compound	system	method	thermodynamic threshold (T = 0 K) [eV]
gas-phase dissociative ionization e⁻ + EtCHO → CH3CH2CO⁺ + H + 2 e⁻	parent molecule: propanal	PBE0-D3(BJ)//ωB97X-D3(BJ)	10.50